r2SCAN+SOC run on Pd5BiSe2 in I4/mmm, tetragonal, isolated sheet, 1-layer finished: calculated energy gap = 0.0 eV
mBEEF run on Be2Zn3SSe4 in Imm2, orthorhombic finished: calculated energy gap = 3.0 eV
SOGGA run on InAu2SnBi in C2/m finished: calculated energy gap = 0.0 eV
LDA run on (101) Ti4GeSi surface in P4/mcc, tetragonal, film thickness 5.8 Å finished: calculated energy gap = 0.0 eV
LDA (VWN) run on CaAg2Sn in Pmmn, orthorhombic finished: calculated energy gap = 0.0 eV
HSE06 run on Pd10AgAu in P4/mmm, tetragonal finished: calculated energy gap = 0.0 eV
HSE06 run on NaBa2O6At in Fm-3m, cubic finished: calculated energy gap = 2.9 eV
GW (G0W0@r2SCAN) run on Al3GaPAs2Sb in P1 finished: calculated energy gap = 1.8 eV
r2SCAN run on (010) NaAuSe2 surface in P21/c, monoclinic, film thickness 4.2 Å finished: calculated energy gap = 1.4 eV
HSE06 run on (110) WMoGe4 surface in P4/mmm, tetragonal, film thickness 11.7 Å finished: calculated energy gap = 0.0 eV
HSE06+D3 run on AsS2 in C2, monoclinic, isolated sheet, 3 ML finished: calculated energy gap = 2.9 eV
PBEsol run on Cd2Zn3S2Se3 in Cm finished: calculated energy gap = 0.7 eV
HSE06 run on Sn6Se4S in C2, monoclinic finished: calculated energy gap = 0.0 eV
rMS-RPBEl run on MgLa2Co2 in C2/m, monoclinic finished: calculated energy gap = 0.0 eV
HSE06 run on (0001) rhombohedral HoOF surface, film thickness 6.3 Å finished: calculated energy gap = 5.8 eV
SOGGA run on NbW2Mo8 in C2/m, monoclinic finished: calculated energy gap = 0.0 eV